With r²SCAN+SOC + Boltzmann transport with a constant relaxation time, we obtain for BaIn2 (space group Imma) (r2SCAN structure, axes a < b < c) (remark: the same calculation in r2SCAN missed its lab check on Hall coefficients for a constant mean free path) an ordinary weak-field Hall coefficient at 295 K (negative if electron-like) (field along a) of -1.01 ×10⁻¹⁰ m³/C, an ordinary weak-field Hall coefficient at 295 K (negative if electron-like) (field along b) of 16.0 ×10⁻¹⁰ m³/C, an ordinary weak-field Hall coefficient at 295 K (negative if electron-like) (field along c) of 3.43 ×10⁻¹⁰ m³/C and an ordinary weak-field Hall coefficient at 295 K (negative if electron-like) (averaged over directions) of 6.15 ×10⁻¹⁰ m³/C.
Calculations on BaPd2As2 (space group I4/mmm) (r2SCAN structure) with PBEsol + Boltzmann transport with a constant mean free path (remark: the same calculation in r2SCAN missed its lab check; a component's sign depends on the scattering that is assumed; so anisotropic that a polycrystal's value can lie far from the mean) yield an ordinary weak-field Hall coefficient at 295 K (negative if electron-like) (field along a) of -0.364 ×10⁻¹⁰ m³/C, an ordinary weak-field Hall coefficient at 295 K (negative if electron-like) (field along c) of 1.64 ×10⁻¹⁰ m³/C and an ordinary weak-field Hall coefficient at 295 K (negative if electron-like) (averaged over directions) of 0.304 ×10⁻¹⁰ m³/C.
Calculations on Bi$_2$Hf (space group #58) (r2SCAN-optimized geometry with lattice parameters c < a < b) with PBEsol + Boltzmann transport with a constant relaxation time (remark: the same calculation in r2SCAN missed its lab check on Hall coefficients for a constant mean free path; without dispersion, so weakly bound layers or chains may lie too far apart; the mean Hall coefficient's sign depends on the scattering that is assumed; so anisotropic that a polycrystal's value can lie far from the mean) yield an ordinary weak-field Hall coefficient at 295 K (negative if electron-like) (field along a) of 9.00 ×10⁻¹⁰ m³/C, an ordinary weak-field Hall coefficient at 295 K (negative if electron-like) (field along b) of -6.59 ×10⁻¹⁰ m³/C, an ordinary weak-field Hall coefficient at 295 K (negative if electron-like) (field along c) of -10.9 ×10⁻¹⁰ m³/C and an ordinary weak-field Hall coefficient at 295 K (negative if electron-like) (averaged over directions) of -2.82 ×10⁻¹⁰ m³/C.
Calculations on In$_2$Au$_2$Sr (space group #62) (after r2SCAN structural relaxation, unit cell with b < a < c) with PBEsol + Boltzmann transport with a constant mean free path (remark: the same calculation in r2SCAN missed its lab check) yield an ordinary weak-field Hall coefficient at 295 K (negative if electron-like) (field along a) of 0.214 ×10⁻¹⁰ m³/C, an ordinary weak-field Hall coefficient at 295 K (negative if electron-like) (field along b) of 2.91 ×10⁻¹⁰ m³/C, an ordinary weak-field Hall coefficient at 295 K (negative if electron-like) (field along c) of 1.25 ×10⁻¹⁰ m³/C and an ordinary weak-field Hall coefficient at 295 K (negative if electron-like) (averaged over directions) of 1.46 ×10⁻¹⁰ m³/C.
Calculations on A15 GaMo$_3$ (cell and coordinates from the r²SCAN meta-GGA) with HSE06 + Boltzmann transport with a constant mean free path (remark: the same calculation in r2SCAN missed its lab check) yield an ordinary weak-field Hall coefficient at 295 K (negative if electron-like) of -2.23 ×10⁻¹⁰ m³/C.
Calculations on Ru$_7$Sc$_4$Ge$_6$ (space group #229) (cell and coordinates from the r²SCAN meta-GGA) with PBEsol + Boltzmann transport with a constant mean free path (remark: the same calculation in r2SCAN missed its lab check; the mean Hall coefficient's sign depends on the scattering that is assumed) yield an ordinary weak-field Hall coefficient at 295 K (negative if electron-like) of 0.493 ×10⁻¹⁰ m³/C.
With r²SCAN + Boltzmann transport with a constant relaxation time, we obtain for CdBaGe (space group #194) (cell and coordinates from the r²SCAN meta-GGA) (remark: this method missed its lab check on Hall coefficients for a constant mean free path; its Fermi surface is small, so slight doping could change this greatly; the mean Hall coefficient's sign depends on the scattering that is assumed; so anisotropic that a polycrystal's value can lie far from the mean) an ordinary weak-field Hall coefficient at 295 K (negative if electron-like) (field along a) of 142 ×10⁻¹⁰ m³/C, an ordinary weak-field Hall coefficient at 295 K (negative if electron-like) (field along c) of 673 ×10⁻¹⁰ m³/C and an ordinary weak-field Hall coefficient at 295 K (negative if electron-like) (averaged over directions) of 319 ×10⁻¹⁰ m³/C.
Calculations on RhMgLa (space group #62) (after r2SCAN structural relaxation, unit cell with b < a < c) with PBEsol + Boltzmann transport with a constant relaxation time (remark: the same calculation in r2SCAN missed its lab check on Hall coefficients for a constant mean free path; so anisotropic that a polycrystal's value can lie far from the mean) yield an ordinary weak-field Hall coefficient at 295 K (negative if electron-like) (field along a) of -3.01 ×10⁻¹⁰ m³/C, an ordinary weak-field Hall coefficient at 295 K (negative if electron-like) (field along b) of -2.35 ×10⁻¹⁰ m³/C, an ordinary weak-field Hall coefficient at 295 K (negative if electron-like) (field along c) of 3.16 ×10⁻¹⁰ m³/C and an ordinary weak-field Hall coefficient at 295 K (negative if electron-like) (averaged over directions) of -0.732 ×10⁻¹⁰ m³/C.